1. tetragonal Na$_2$Ti$_2$As$_2$O in I4/mmm, no. 139: r2SCAN ρ$_{calc}$ 4.06 g/cm3, E$_{compound}$ − E$_{competing}$ phases -38 meV atom⁻¹, E$_{coh}$ per atom 4.31 eV per atom
2. NaPdGe in I-42m: r2SCAN ρ$_{calc}$ 5.62 g/cm3, E$_{coh}$ per atom 3.37 eV per atom, N(E$_F$) 0.47 per eV per atom
3. AuTe2I in Pmma: r²SCAN+D3 ρ$_{calc}$ 7.75 g/cm3, E$_{compound}$ − E$_{competing}$ phases -19 meV atom⁻¹, N(E$_F$) 0.08 per eV per atom
4. cubic BiRhS in P2$_1$3, no. 198: r2SCAN ρ$_{calc}$ 9.67 g/cm3, E$_{coh}$ per atom 4.05 eV per atom; vs measured: density = 9.88 g/cm³ (pyrite-type derivative, 298 K, X-ray density)
5. tetragonal Ti$_3$NbAl$_2$ in I4/mmm, no. 139: r2SCAN ρ$_{calc}$ 4.86 g/cm3, E$_{compound}$ − E$_{competing}$ phases 27 meV atom⁻¹, E$_{coh}$ per atom 4.94 eV per atom, N(E$_F$) 0.61 per eV per atom
6. hexagonal LaMgAg in P$\bar{6}$2m, no. 189: r2SCAN ρ$_{calc}$ 5.70 g/cm3, E$_{compound}$ − E$_{competing}$ phases -26 meV atom⁻¹, E$_{coh}$ per atom 3.11 eV per atom, N(E$_F$) 1.04 per eV per atom
7. AuBa2N in P63/mmc: r2SCAN ρ$_{calc}$ 7.12 g/cm3, E$_{coh}$ per atom 3.75 eV per atom
8. monoclinic CrV$_2$O$_6$ in Pc, no. 7: r2SCAN ρ$_{calc}$ 4.67 g/cm3, E$_{compound}$ − E$_{competing}$ phases 23 meV atom⁻¹, E$_{coh}$ per atom 5.84 eV per atom
9. Cs2P4O11 in P1: r2SCAN ρ$_{calc}$ 3.02 g/cm3, E$_{coh}$ per atom 5.04 eV per atom
10. tetragonal LaBiV$_2$O$_8$ in I$\bar{4}$m2, no. 119: r²SCAN+rVV10 ρ$_{calc}$ 5.47 g/cm3, E$_{compound}$ − E$_{competing}$ phases 17 meV atom⁻¹, E$_{coh}$ per atom 6.01 eV per atom
11. trigonal Mn$_2$TeO$_6$ in P$\bar{3}$1c, no. 163: PBE ρ$_{calc}$ 5.74 g/cm3, E$_{coh}$ per atom 4.48 eV per atom; vs measured: Mn2TeO6 (trirutile, P42/mnm): density = 5.72 g/cm³ (powder, X-ray density)
12. hexagonal Rb$_3$Bi in P6$_3$/m, no. 176: r2SCAN ρ$_{calc}$ 3.13 g/cm3, E$_{compound}$ − E$_{competing}$ phases 38 meV atom⁻¹, N(E$_F$) 0.11 per eV per atom; vs measured: Rb3Bi (cubic, Fm-3m): density = 4.27 g/cm³ (X-ray density)
13. ScZr2Sb in P42/mmc: r2SCAN ρ$_{calc}$ 6.53 g/cm3, E$_{compound}$ − E$_{competing}$ phases 144 meV atom⁻¹, E$_{coh}$ per atom 4.97 eV per atom, N(E$_F$) 0.95 per eV per atom
14. monoclinic B$_2$S$_2$O$_9$ in C2, no. 5: PBE ρ$_{calc}$ 2.34 g/cm3, E$_{compound}$ − E$_{competing}$ phases 12 meV atom⁻¹, E$_{coh}$ per atom 5.17 eV per atom
15. rhombohedral NaNiFeF$_6$ in R3, no. 146: r²SCAN+U ρ$_{calc}$ 3.69 g/cm3, E$_{compound}$ − E$_{competing}$ phases 25 meV atom⁻¹
16. LiFeTiO4 in Imma: r²SCAN+U ρ$_{calc}$ 3.91 g/cm3, E$_{compound}$ − E$_{competing}$ phases 39 meV atom⁻¹
17. hexagonal SrGe$_2$ in P6/mmm, no. 191: PBE ρ$_{calc}$ 4.89 g/cm3, E$_{coh}$ per atom 3.46 eV per atom, N(E$_F$) 0.43 per eV per atom
18. monoclinic LiCr$_2$O$_4$ in P2$_1$/c, no. 14: r2SCAN ρ$_{calc}$ 4.43 g/cm3, E$_{compound}$ − E$_{competing}$ phases 30 meV atom⁻¹, E$_{coh}$ per atom 5.15 eV per atom, N(E$_F$) 0.23 per eV per atom
19. cubic AlNbO$_4$ in F$\bar{4}$3m, no. 216: r2SCAN ρ$_{calc}$ 2.16 g/cm3, E$_{coh}$ per atom 6.54 eV per atom
20. Ca7Y2O10 in P-1: r2SCAN ρ$_{calc}$ 3.73 g/cm3, E$_{compound}$ − E$_{competing}$ phases 58 meV atom⁻¹, E$_{coh}$ per atom 6.03 eV per atom
21. monoclinic Th$_2$Mo$_3$Si$_4$ in P2$_1$/c, no. 14: r2SCAN ρ$_{calc}$ 8.85 g/cm3, E$_{coh}$ per atom 5.79 eV per atom, N(E$_F$) 0.592 per eV per atom
22. rhombohedral Zr$_6$Be$_7$B$_{16}$ in R$\bar{3}$m, no. 166: r2SCAN ρ$_{calc}$ 4.94 g/cm3, E$_{compound}$ − E$_{competing}$ phases 92 meV atom⁻¹, E$_{coh}$ per atom 6.10 eV per atom, N(E$_F$) 0.14 per eV per atom
23. CsKPb2F6 in I-42m: r2SCAN ρ$_{calc}$ 5.47 g/cm3, E$_{compound}$ − E$_{competing}$ phases 44 meV atom⁻¹, E$_{coh}$ per atom 3.91 eV per atom
24. cubic ErMgRuH$_6$ in F$\bar{4}$3m, no. 216: r2SCAN ρ$_{calc}$ 6.28 g/cm3, E$_{compound}$ − E$_{competing}$ phases 48 meV atom⁻¹, N(E$_F$) 0.28 per eV per atom
25. rhombohedral LiLuSe$_2$ in R$\bar{3}$m, no. 166: PBE ρ$_{calc}$ 6.30 g/cm3, E$_{compound}$ − E$_{competing}$ phases -49 meV atom⁻¹, E$_{coh}$ per atom 4.41 eV per atom
26. rhombohedral BiGa(BO$_3$)$_2$ in R$\bar{3}$, no. 148: r2SCAN ρ$_{calc}$ 6.21 g/cm3, E$_{compound}$ − E$_{competing}$ phases 10 meV atom⁻¹, E$_{coh}$ per atom 5.62 eV per atom
27. tetragonal LiTi$_4$Ga$_5$ in P4/m, no. 83: r2SCAN ρ$_{calc}$ 5.97 g/cm3, E$_{compound}$ − E$_{competing}$ phases 11 meV atom⁻¹, E$_{coh}$ per atom 3.94 eV per atom, N(E$_F$) 0.62 per eV per atom
28. VMnB4 in P6/mmm: r2SCAN ρ$_{calc}$ 5.24 g/cm3, E$_{coh}$ per atom 5.96 eV per atom, N(E$_F$) 0.226 per eV per atom
29. hexagonal LiLa$_3$As$_2$Te$_3$ in P6$_3$/mcm, no. 193: PBE ρ$_{calc}$ 6.59 g/cm3, E$_{compound}$ − E$_{competing}$ phases 76 meV atom⁻¹, E$_{coh}$ per atom 4.38 eV per atom, N(E$_F$) 0.20 per eV per atom
30. CrAs2O7 in P1: r²SCAN+U ρ$_{calc}$ 4.38 g/cm3
31. hexagonal RbScI$_3$ in P6$_3$/mmc, no. 194: r²SCAN+rVV10 ρ$_{calc}$ 4.37 g/cm3, E$_{compound}$ − E$_{competing}$ phases 6 meV atom⁻¹, E$_{coh}$ per atom 3.35 eV per atom
32. rhombohedral YHfRhAs$_2$ in R3m, no. 160: r2SCAN ρ$_{calc}$ 8.19 g/cm3, E$_{compound}$ − E$_{competing}$ phases 126 meV atom⁻¹, E$_{coh}$ per atom 5.58 eV per atom